DFT results

Crystal	Space group	System	Method	Remark	Average electron effective mass [m_0]	measured
tetragonal hafnium(IV) silicate (HfSiO4)	P-421m	-	r²SCAN	-	1.60	-
orthorhombic sodium lithium hydride NaLi3H4	Pmmm	under biaxial strain of -0.75% in the (100) plane	LDA	-	0.35	-
HfO2	Pca21	-	PBE	-	1.92	-
rhombohedral silver bismuth niobium oxide Ag2BiNbO6	R-3	at 2 GPa	r²SCAN	-	0.59	-
Na2YAuCl6	Fm-3m	at 6 GPa	optB88-vdW	-	0.43	-
monoclinic scandium tantalum niobium oxide Sc2TaNbO8	P2	uniaxially strained by +1.2% along [100]	LDA	doubtful	1.98	-
orthorhombic CsHgSbSe3	Cmc21	+2% equibiaxial strain in (100), other strain components zero	LDA	-	0.22	-
orthorhombic HfTiSi2O8	Pmmm	-4.5% equibiaxial strain in (010), other strain components zero	GLLB-SC	-	0.84	-
21R-carborundum	-	-	rSCAN	-	0.50	SiC (α, P63mc): electron mass 0.6 m_e (averaged effective mass)
HfSnS4	P3m1	-2% biaxial strain in the (0001) plane	PBE+D3(BJ)	-	0.50	-
cubic caesium lead chloride	Pm-3m	-	LDA	-	0.20	-
monoclinic yttrium scandium indium nitride Y9Sc2InN12	C2/m	uniaxially strained by +1% along [001]	PBE	doubtful	0.25	-
CdHgZn3S5	R3m	+1.6% biaxial strain in the (0001) plane, other dimensions held	PBEsol	-	0.11	-
hexagonal lutetium gallium yttrium oxide Lu2GaYO6	P-6m2	-	LDA	-	0.42	-
tetragonal indium gallium nitride InGa2N3	I-4m2	-	r2SCAN+D3(BJ)	-	0.12	-
Ge4SSe2Te	Pm	-	LDA	doubtful	0.22	-
trigonal gallium aluminum nitride GaAl2N3	P3m1	-	PBE	-	0.27	-
TiBr4	C2/c	-2.4% biaxial strain in the (001) plane	r2SCAN+D3(BJ)	doubtful	4.73	-
W3MoO12	P4	-3.6% biaxial strain in the (100) plane, other dimensions held	PBEsol	doubtful	0.24	-
monoclinic CaCdSi2O6	C2/c	-	PBE+D3(BJ)	-	0.41	-
InGaO3	C2/m	-	mBJ	-	0.30	-
rhombohedral magnesium cadmium sulfide MgCdS2	R-3m	under uniaxial strain of -2.4% in the [11-20] direction, other dimensions fixed	GLLB-SC	doubtful	0.33	-
rhombohedral LaSb5O12	R-3m	-	PBEsol	-	1.28	-
orthorhombic Al4P2AsSb	Pmm2	at 6 GPa	PBEsol	doubtful: the gap is so narrow that the bands may be inverted	0.25	-